DFT results

amorphous HfF4, reaction Hf* + F* + HBr(g) → HfBr* + HF(g) at a top Hf atom (originally bonded to 6 F), 1.39 nm² cell
functional: HSE06-D3(BJ)//r2SCAN+rVV10
remark: not checked against measurements; one site of one small amorphous model
ΔE$_{uptake}$ of the ligand: 0.06 eV

fluorinated α-Al2O3(0001), with 10.2 F per nm², reaction Al(HCOO)* + F* + HCOOH(g) → Al(HCOO)2* + HF(g) at a top Al atom (originally bonded to 3 F and 3 O), in a rebuilt form of the surface, 1.37 nm² cell
functional: HSE06-D3(BJ)//r2SCAN+rVV10
remark: not checked against measurements; the starting site has a lower form; the surface has many rebuilt forms, and lower ones may exist
ΔE$_{uptake}$ of the ligand: -0.67 eV